DFT results

a-Ga-Zn-O (cation ratio Ga:Zn = 1:1), Zn atom (bonded to 4 O; 2.52 Å from the defect) at interstitial H (charge -1; as a hydroxyl; nearest metals Zn at 2.5 Å, Ga at 2.6 Å, Ga at 2.6 Å, Zn at 2.7 Å and Zn at 2.9 Å)
functional: r2SCAN
remark: such values missed their lab check; a learned potential made the glass; metals trap two of the electrons
quadrupole coupling C_Q of ⁶⁷Zn: 18.2 MHz
field-gradient asymmetry η: 0.87

a-In-Zn-O (cation ratio In:Zn = 1:5), Zn atom (bonded to 5 O; 3.14 Å from the defect) at interstitial H (charge -1; as H on metal; nearest metals In at 1.8 Å, Zn at 2.7 Å, In at 2.8 Å, Zn at 2.9 Å and Zn at 2.9 Å)
functional: HSE06 on r2SCAN geometries
remark: such values missed their lab check; a learned potential made the glass; usually not the lowest form at this charge; includes a lasting rearrangement of the glass
quadrupole coupling C_Q of ⁶⁷Zn: 15.0 MHz

a-Ga-Zn-O (cation ratio Ga:Zn = 1:5), Zn atom (neighbours O at 1.79, 1.82 and 2.11 Å; nearest metal Zn at 3.02 Å; 2.32 Å from the defect) at an O vacancy (charge +2; the missing O was bonded to 5 Zn; nearest metals Zn at 2.3 Å, Zn at 2.3 Å, Zn at 2.4 Å, Zn at 2.6 Å and Zn at 2.7 Å)
functional: LAK on r2SCAN geometries
remark: such values missed their lab check; a learned potential made the glass; includes a lasting rearrangement of the glass
quadrupole coupling C_Q of ⁶⁷Zn: -53.1 MHz
field-gradient asymmetry η: 0.83